Calculated properties

Q: What does HSE06 ΔSCF give for a Si atom (bonded to 3 O at 1.61 to 1.62 Å and 1 N at 1.73 Å; 2.1 Å from the defect's centre; 1.7 Å into the amorphous SiO2 from the interface) at an N dangling bond (backed by two Si) with added F (charge 0; 2.1 Å into the amorphous SiO2 from the interface) in a stack of nitrogen-containing SiO2 on the (001) surface of silicon (remark: atoms' shifts narrowly missed their lab check; one small model of the interface; the frozen core made Si's shifts 12% too large in test molecules; includes this model's interface dipole)?
A: The Si 2p BE shift (zero at the mean line inside defect-free Si) is 3.57 eV.